Simulation summary

rev-vdW-DF2 predicts that Co(NO) adsorbed on Al/Co-terminated CoAl(110) precovered with 11.0 O per nm² (0.91 nm² cell) has a shortest Co_ads–Co_surf distance of 2.69 Å, a d_min(Co–Al), adsorbate Co to surface Al of 2.90 Å, a cobalt–nitrogen bond length in the adsorbate of 1.66 Å and a nitrogen–oxygen bond length in the adsorbate of 1.16 Å.